First-principles data

Os₇Sc₄As₆ (Im3̄m) by r²SCAN => D_calc 12.13 g/cm³, atomization energy per atom 5.91 eV/atom, density of states at the Fermi level 0.607 per eV per atom